First-principles data

rev-vdW-DF2 run on α-cristobalite SiO2(101) with 4.9 single silanols per nm², band of the symmetric N-C stretch of CH3 bonded to N (3 modes per cell) at the reacting site before the step O-Mo(NMe2)3* → O-MoH(NMe2)2* + MeN=CH2 (earlier: Mo(NMe2)4 binds at O-H and loses NMe2 as HNMe2), 1.6 nm² cell finished: average bond length for the stretching mode = 1.467 Å